Ru1 Si2 Ta2 [C2/m, No. 12], neutral Si-site vacancy (VSi), 30-site supercell, all Δμ = 0 relative to the elemental phases by BEEF-vdW -> formation energy E_f 3.13 eV
Au3 La3 Mg2 Sn1 [Amm2, No. 38] by HSE06 -> D(E) averaged from about 0.2 eV below to about 0.2 eV above E_F 0.501 states/eV per atom
As2 Ba1 Pt2 [I4/mmm, No. 139], (100) surface plane, t_film = 6.7 Å by vdW-DF3-opt2 (remark: doubtful: it includes the strain energy of another functional's geometry) -> surface formation energy 0.99 J/m²
Nb2 Ta1, (001) slab, thickness of about 10 Å, with substitution of the outermost Nb by V by r2SCAN -> D(E) averaged from about 0.2 eV below to about 0.2 eV above E_F 1.120 states/eV per atom
ordered Cd0.625Zn0.375Se0.25Te0.75 [R3m, No. 160], neutral Te-site vacancy (VTe) (site 1 of 6), 48-site supercell, all Δμ = 0 relative to the elemental phases by r²SCAN+SOC (remark: doubtful: it includes the strain energy of another functional's geometry) -> formation energy E_f 2.43 eV
Ba1 Cu2 Ga5 [Immm, No. 71] by HSE06 (remark: doubtful: it includes the strain energy of another functional's geometry) -> formation energy -0.30 eV per atom
Hg2Zn2S3Se [Cm], neutral Se-on-Hg antisite (next to 4 S), 32-atom cell, from the pure elements by r²SCAN+SOC (remark: doubtful: it includes the strain energy of another functional's geometry) -> formation energy E_f 2.12 eV
Co1 Ir2 Ni1 [I4/mmm, No. 139] by r2SCAN -> D(E) averaged from about 0.4 eV below to about 0.4 eV above E_F 1.046 states/eV per atom, spin polarization ratio near the Fermi energy 10.14 %, maximum atom-resolved spin moment 2.031 μ_B
Fe3 Ni4 [Immm, No. 71] by PET-OMat-S (machine-learned potential) -> incompressibility 178 GPa
Rh2 Sc1 Zr1 [Fm-3m, No. 225], Hf-for-Zr substitution (HfZr), 1-in-8 replacement by MS-B86bl -> D(E) averaged from about 0.4 eV below to about 0.4 eV above E_F 0.736 states/eV per atom
Cu1 Ni1 Sc1 [Cmcm, No. 63], (100) surface plane, t_film = 7.9 Å by HSEsol (remark: doubtful: it includes the strain energy of another functional's geometry) -> surface formation energy 1.75 J/m²
Rh4PtGa5 [P4/mmm], (110) surface, 4.1 Å film by HSE06 -> workfunction 4.75 eV